Computed values

Formula  Case  Theory  Remark  Result
aqueous Al(OH)F(H2O)-OAl(OH)2(H2O) + HF2⁻ reaction (Al–O cleavage, Al2O3 cluster model)  1 M etchant, 3 more waters treated explicitly, bond from the metal to the incoming group forms first  LC-ωPBE-D3(BJ)/SMD//B3LYP-D4  this method missed its lab check; includes the metal's uptake of water; the metal may hold too few waters; forms with a further bridge, which can be much lower, were left out  Gibbs energy of the reactant complex relative to the separated reactants (25 °C) 3.5 kJ/mol; Gibbs energy of the first transition state relative to the separated reactants (Al-F forms and H transfer, 25 °C) 14.7 kJ/mol; Gibbs energy of the first intermediate relative to the separated reactants (with the bond whole and a new group other than water on the metal, 25 °C) -55.8 kJ/mol; Gibbs energy of the second transition state relative to the separated reactants (Al-F forms, 25 °C) -22.2 kJ/mol; Gibbs energy of the second intermediate relative to the separated reactants (with the bond whole and a new group other than water on the metal, 25 °C) -80.9 kJ/mol; Gibbs energy of the third transition state relative to the separated reactants (Al-O breaks, 25 °C) -40.0 kJ/mol
SiF3–OSiF3 + H3O⁺(aq) (Si–O acid hydrolysis, SiO2 cluster model)  3 additional explicit H₂O, etchant at 1 mol L⁻¹, associative reaction path  ωB97M-V/C-PCM//B3LYP-D4  this method missed its lab check; probably too high, as the hydronium must stay beside the bond  Gibbs energy of the reactant complex relative to the separated reactants (25 °C) 44.2 kJ/mol; Gibbs energy of the first intermediate relative to the separated reactants (adduct, 25 °C) 73.2 kJ/mol; Gibbs energy of the second transition state relative to the separated reactants (H transfer, 25 °C) 88.3 kJ/mol; Gibbs energy of the second intermediate relative to the separated reactants (adduct, 25 °C) 75.9 kJ/mol; Gibbs energy of the third transition state relative to the separated reactants (Si-O breaks and H transfer, 25 °C) 89.1 kJ/mol; Gibbs energy of the product complex relative to the separated reactants (25 °C) 61.5 kJ/mol
the aqueous cleavage of the Si-O bond of Si(OH)2F-OSiH3 (a cluster model of SiO2) by HF with HCl  3 further explicit waters, etchant at 1 mol/L, its parts already together, associative path  DLPNO-CCSD(T)/CBS//B3LYP-D4 plus ωB97M-V/SMD solvation  this method missed its lab check  Gibbs energy of the reactant complex relative to the separated reactants (25 °C) 15.4 kJ/mol; Gibbs energy of the first transition state relative to the separated reactants (Si-F forms and H transfer, 25 °C) 49.4 kJ/mol; Gibbs energy of the first intermediate relative to the separated reactants (adduct, 25 °C) 25.3 kJ/mol; Gibbs energy of the second transition state relative to the separated reactants (H transfer, 25 °C) 34.6 kJ/mol; Gibbs energy of the second intermediate relative to the separated reactants (adduct, 25 °C) 33.3 kJ/mol; Gibbs energy of the product complex relative to the separated reactants (25 °C) 1.0 kJ/mol
aqueous cleavage of the Ge-O bond of GeH3-OH by H2O2 (keeping its O-O bond)  3 additional explicit H₂O, etchant at 1 mol L⁻¹, associative reaction path  LC-ωPBE-D3(BJ)/SMD//B3LYP-D4  this method missed its lab check  Gibbs energy of the reactant complex relative to the separated reactants (25 °C) 23.1 kJ/mol; Gibbs energy of the first transition state relative to the separated reactants (Ge-O forms and 4 H transfers, 25 °C) 90.0 kJ/mol; Gibbs energy of the intermediate relative to the separated reactants (adduct, 25 °C) 33.4 kJ/mol; Gibbs energy of the product complex relative to the separated reactants (25 °C) 28.0 kJ/mol
the aqueous cleavage of the Si-N bond of Si(NH2)3-N(CH3)2 (a cluster model of SiCN) by water (helped by H3PO4)  3 further explicit waters, etchant at 1 mol/L, associative path  PBE0-D3(BJ)/SMD//B3LYP-D4  this method missed its lab check  Gibbs energy of the reactant complex relative to the separated reactants (25 °C) -47.2 kJ/mol; Gibbs energy of the first transition state relative to the separated reactants (Si-O forms and H transfer, 25 °C) -13.7 kJ/mol; Gibbs energy of the first intermediate relative to the separated reactants (adduct, 25 °C) -93.4 kJ/mol; Gibbs energy of the second transition state relative to the separated reactants (2 H transfers, 25 °C) -73.0 kJ/mol; Gibbs energy of the second intermediate relative to the separated reactants (adduct, 25 °C) -82.5 kJ/mol; Gibbs energy of the third transition state relative to the separated reactants (Si-O forms and H transfer, 25 °C) -34.4 kJ/mol
the aqueous oxidation of the Si-Si bond of SiH2(OH)-SiH2F (a cluster model of silicon) by H2O2  3 further explicit waters, etchant at 1 mol/L, multistep oxidation  ωB97M-V/C-PCM//B3LYP-D4  this method missed its lab check  Gibbs energy of the reactant complex relative to the separated reactants (25 °C) 16.1 kJ/mol; Gibbs energy of the intermediate relative to the separated reactants (with the bond whole, 25 °C) 36.2 kJ/mol; Gibbs energy of the second transition state relative to the separated reactants (Si-O forms, Si-Si breaks, O-O breaks and 2 H transfers, 25 °C) 72.1 kJ/mol; Gibbs energy of the product complex relative to the separated reactants (25 °C) -560.2 kJ/mol
neutral aqueous hydrolysis of SiF3-H at the Si–H bond  pure water, 3 explicit water molecules added, via the associative pathway  DLPNO-CCSD(T)/CBS//B3LYP-D4 plus ωB97M-V/SMD solvation  this method missed its lab check  Gibbs energy of the reactant complex relative to the separated reactants (25 °C) 25.8 kJ/mol; Gibbs energy of the first intermediate relative to the separated reactants (adduct, 25 °C) 15.9 kJ/mol; Gibbs energy of the second intermediate relative to the separated reactants (adduct, 25 °C) 22.3 kJ/mol; Gibbs energy of the third transition state relative to the separated reactants (Si-H breaks and 2 H transfers, 25 °C) 74.6 kJ/mol; Gibbs energy of the product complex relative to the separated reactants (25 °C) -57.3 kJ/mol
oxidation of the Ga–P bond in the GaP cluster model Ga(OH)2(H2O)-PH2 by H2O2 in aqueous solution  stepwise oxidative pathway, 1 M etchant, 3 added explicit waters  ωB97M-V/C-PCM//B3LYP-D4  this method missed its lab check; includes the metal's uptake of water; the metal may hold too few waters  Gibbs energy of the reactant complex relative to the separated reactants (25 °C) -16.0 kJ/mol; Gibbs energy of the first intermediate relative to the separated reactants (with the bond whole and no new group other than water on the metal after the oxidant has split, 25 °C) -323.4 kJ/mol; Gibbs energy of the second transition state relative to the separated reactants (Ga-O forms, 25 °C) -312.4 kJ/mol; Gibbs energy of the second intermediate relative to the separated reactants (with the bond whole and a new group other than water on the metal after the oxidant has split, 25 °C) -326.6 kJ/mol; Gibbs energy of the product complex relative to the separated reactants (25 °C) -350.5 kJ/mol
Hf-O bond scission by aqueous OH⁻ in HfF3-OSi(OH)3 (a model cluster for Hf silicate)  3 extra explicit H2O, [etchant] = 1 M, hydrolysis pathway  ωB97M-V/C-PCM//B3LYP-D4  this method missed its lab check; includes the metal's uptake of water; the metal may hold too few waters; forms with a further bridge, which can be much lower, were left out  Gibbs energy of the reactant complex relative to the separated reactants (25 °C) -198.1 kJ/mol; Gibbs energy of the product complex relative to the separated reactants (25 °C) -174.2 kJ/mol
the aqueous cleavage of the Ge-Si bond of GeH2(SiH3)-SiH3 (a cluster model of SiGe) by HF with HCl  3 further explicit waters, etchant at 1 mol/L, its parts already together, direct path with no adduct  LC-ωPBE-D3(BJ)/SMD//B3LYP-D4  this method missed its lab check  Gibbs energy of the reactant complex relative to the separated reactants (25 °C) 28.5 kJ/mol; Gibbs energy of the transition state relative to the separated reactants (Ge-F forms, Ge-Si breaks and 3 H transfers, 25 °C) 178.8 kJ/mol; Gibbs energy of the product complex relative to the separated reactants (25 °C) 28.0 kJ/mol
the aqueous cleavage of the Si-N bond of Si(NH2)F2-N(SiH3)2 (a cluster model of silicon nitride) by HF2⁻  3 further explicit waters, etchant at 1 mol/L, associative path  ωB97M-V/C-PCM//B3LYP-D4  this method missed its lab check  Gibbs energy of the reactant complex relative to the separated reactants (25 °C) 33.5 kJ/mol; Gibbs energy of the first transition state relative to the separated reactants (Si-F forms, 25 °C) 40.1 kJ/mol; Gibbs energy of the first intermediate relative to the separated reactants (adduct, 25 °C) -3.2 kJ/mol; Gibbs energy of the second transition state relative to the separated reactants (2 H transfers, 25 °C) 12.5 kJ/mol; Gibbs energy of the second intermediate relative to the separated reactants (adduct, 25 °C) -16.2 kJ/mol; Gibbs energy of the third transition state relative to the separated reactants (Si-O forms, 25 °C) -2.4 kJ/mol
F⁻-mediated splitting of GeCl(OH)2-OGeH3 (GeO2 model cluster) at its Ge–O bond under aqueous conditions  3 additional explicit H₂O, etchant at 1 mol L⁻¹, associative reaction path  ωB97M-V/C-PCM//B3LYP-D4  this method missed its lab check  Gibbs energy of the reactant complex relative to the separated reactants (25 °C) 8.8 kJ/mol; Gibbs energy of the first transition state relative to the separated reactants (Ge-F forms, 25 °C) 16.4 kJ/mol; Gibbs energy of the first intermediate relative to the separated reactants (adduct, 25 °C) -23.9 kJ/mol; Gibbs energy of the second transition state relative to the separated reactants (Ge-O forms, 25 °C) 13.1 kJ/mol; Gibbs energy of the second intermediate relative to the separated reactants (adduct, 25 °C) -0.2 kJ/mol; Gibbs energy of the third transition state relative to the separated reactants (2 H transfers, 25 °C) 33.5 kJ/mol